DFT results

| compound | symmetry | case | method | remark | result |
|---|---|---|---|---|---|
| cubic diamond (C) | - | H–Si complex (Hᵢ–Si(C)), charge +1, C1 symmetry, local vibrational mode: the 2nd highest of 2 | HSE06 at r2SCAN's lattice | - | ω_harm (96-site cell, 1 k-point) 1902 1/cm |
| H-capped, bilayer-stepped (0001) surface of the 4H polytype of SiC | - | band of the bend of SiH bonded to three C (2 modes per cell) at the reacting site before the step H* + H* → H2(g) (at an atom of a step's edge and the lower terrace's nearest (C-H and Si-H); with very narrow terraces), cell area 2.6 nm² | r2SCAN+rVV10 | less sure, as it couples to atoms that were held | mean harmonic wavenumber weighted by IR intensity 811 1/cm; vibrational wavenumber in the harmonic approximation with hydrogen exchanged for deuterium 605 1/cm |
| bare Ru(0001) | - | band of the umbrella of CH3 bonded to three Ru (one mode per cell) at the reacting site before the step Me* + H* → CH4 (earlier: CH4 dissociates at a bond to H), 1.0 nm² cell | rev-vdW-DF2 | such values missed their lab check in r2SCAN+rVV10 | harmonic wavenumber 1177 1/cm |
| gaseous PO2⁺ | - | singlet, cation of: phosphorus dioxide | ωB97X-D3(BJ) | - | harmonic wave number ν̃ of vibration 1 of 4 in order of increasing energy 307 1/cm; harmonic wave number ν̃ of vibration 2 of 4 in order of increasing energy 308 1/cm; harmonic wave number ν̃ of vibration 3 of 4 in order of increasing energy 1156 1/cm; harmonic wave number ν̃ of vibration 4 of 4 in order of increasing energy 1634 1/cm |
| alpha-quartz SiO₂ | - | Li–C complex (Liᵢ–C(O)), charge 0, C1 symmetry, local vibrational mode: the 2nd highest of 2 found about its light atoms, in a phonon gap | DFT-r2SCAN | its lab check passed, but had no case like this; further local modes may be missing; may lie within the host's longitudinal optical band | harmonic wavenumber 898 1/cm |
| cubic Sc₂O₃ | - | vacancy–N complex (V(Sc)–N(O)), charge +2, C1 symmetry, local vibrational mode: the 3rd highest of 3 | HSE06 at r2SCAN's lattice | its lab check passed, but had no case like this | harmonic wavenumber 845 1/cm |
| (0001) surface of β-Si₃N₄ bearing 6.0 NH₂ and 6.0 NH per square nanometer | - | band of the rock of NH2 bonded to Si (4 modes per cell) at the reacting site before the step N-H* + SiMe3(NMe2) → N-SiMe2(NMe2)* + CH4, cell area 1.5 nm² | rev-vdW-DF2 | such values missed their lab check in r2SCAN+rVV10 | mean harmonic wavenumber weighted by IR intensity 860 1/cm |
| hydroxylated m-HfO₂(1̄11) (2.3 terminal OH and 2.3 μ-OH per nm²) | - | band of the rock of CH2 bonded to C and S (mixed with the rock of CH3 bonded to C; one mode per cell) at the reacting site after the step OH* + EtSH → SEt* + H2O, cell area 1.3 nm² | DFT-PBEsol | such values missed their lab check in r2SCAN+rVV10; the product may have lower forms | harmonic wavenumber 733 1/cm |
| diamond cubic Si | Fd-3m | C on Si's site next to Pt on Si's site, charge 0, C3v symmetry, local vibrational mode: the 2nd highest of 2 | DFT-r2SCAN | less sure, as it changed much in a smaller cell | harmonic wavenumber 538 1/cm |
| α-Al₂O₃ | R3̄c | H–Ge complex (Hᵢ–Ge(Al)), charge 0, C3 symmetry, local vibrational mode: the highest of 2, mainly a stretch of Ge-H | RPBE at r2SCAN's lattice | - | harmonic wavenumber 2283 1/cm |
| zinc-blende GaP | F-43m | interstitial P, charge +1, Cs symmetry, local vibrational mode: the 4th highest of 6 found about its light atoms, mainly a stretch of Ga-P | DFT-r2SCAN | further local modes may be missing; may lie within the host's longitudinal optical band | harmonic wavenumber 418 1/cm |
| GaN(0001), with NH2 on three in four of the top Ga atoms and NH3 on the rest | - | band of the antisymmetric deformation of NH3 bonded to Ga (mixed with the scissor of NH2 bonded to Ga; 6 modes per cell), 1.0 nm² cell | DFT-PBEsol | the slab has an unscreened polarization field | mean harmonic wavenumber weighted by IR intensity 1598 1/cm |